| Compound | System | Functional | Remark | Density of states within about 0.4 eV of the Fermi level [states/eV per atom] | Mean in-plane stress, positive in tension [GPa] | Spin polarisation near the Fermi level [%] |
|---|---|---|---|---|---|---|
| tetragonal Tl2201 | +1.5% equibiaxial strain in (100) | PBE | doubtful | 0.120 | 1.830 | -8.06 |